crystal & symmetry & case & functional & remark & result \\
\hline
HfSi$_5$N$_8$ & R$\bar{3}$m & - & GFN1-xTB (tight binding) & - & incompressibility 223 GPa \\
ZrSn2SiO8 & C2/m & - & MACE-MPA-0 (machine-learned potential) & - & enthalpy of formation -2.39 eV atom⁻¹ \\
CoNiCu & P3m1 & -2% uniaxial strain along [1-100] & DFT-PBE & - & volume 11.1 Å3/atom \\
Cs$_2$Ni$_3$SnF$_{12}$ & R$\bar{3}$m & - & PBE+U & - & volume 16.8 Å3/atom \\
In$_4$Ga$_2$P$_5$As & Pm & +1% biaxial strain in the (100) plane & DFT-PBE & - & volume 25.2 Å3/atom \\
Ta3Mo2CrN6 & C2/m & -1.5% biaxial strain in the (001) plane & PET-OMat-S (machine-learned potential) & - & strain energy E$_s$ 7.777 meV atom⁻¹; average in-plane stress (σ$_{xx}$ + σ$_{yy}$)/2 (tensile > 0) -8.513 GPa \\
RuNbN & P3m1 & - & DFT-r2SCAN & doubtful: it includes the strain energy of another functional's geometry & enthalpy of formation -0.22 eV atom⁻¹ \\
InAlO$_3$ & R3m & - & DFT (LDA) & - & incompressibility 206 GPa \\